Computed values

SnLaMg in I4/mmm, tetragonal / SevenNet-0 (machine-learned potential) / modulus of rigidity (Hill average): 16.47 GPa / Hill-averaged Young's modulus: 44.33 GPa / single-crystal elastic constant C11: 72.98 GPa / single-crystal elastic constant C12: 44.52 GPa / single-crystal elastic constant C13: 32.30 GPa / single-crystal elastic constant C33: 69.50 GPa
Sn2ZnCa3 in P4/mmm, tetragonal / SevenNet-l3i5 (machine-learned potential) / modulus of rigidity (Hill average): 9.08 GPa / Hill-averaged Young's modulus: 25.19 GPa / single-crystal elastic constant C11: 43.91 GPa / single-crystal elastic constant C12: 32.28 GPa / single-crystal elastic constant C13: 35.28 GPa / single-crystal elastic constant C33: 42.32 GPa
ordered Sn0.2Si0.8C in Imm2, orthorhombic / PET-OMat-S (machine-learned potential) / modulus of rigidity (Hill average): 152.5 GPa / Hill-averaged Young's modulus: 358.7 GPa / ν (Hill average): 0.176 / H_V (empirical estimate): 23.03 GPa / v_L (polycrystal): 9.603 km/s / transverse wave speed c_T in a polycrystalline solid: 6.021 km/s
ordered HgS0.5Se0.25Te0.25 in Amm2, orthorhombic / PBEsol / modulus of rigidity (Hill average): 12.98 GPa / Hill-averaged Young's modulus: 35.96 GPa / ν (Hill average): 0.385 / v_L (polycrystal): 2.973 km/s / transverse wave speed c_T in a polycrystalline solid: 1.287 km/s / elastic Debye temperature θ_D: 141.8 K